Computed values

- AlN, Ge(Al)–Y(Al) center, charge 0, spin 1/2, about C1 symmetry, nucleus: Al with 4 N at 1.87 to 1.90 Å, 3.17 Å from the atom with the most spin: r2SCAN on HSE06 geometries (remark: this charge is never the stable one; the isotropic part lacks core polarization) ²⁷Al Fermi contact coupling A_iso 21.7 MHz, axial part b of the aluminum-27 hyperfine interaction (A∥ = A_iso + 2b) 1.71 MHz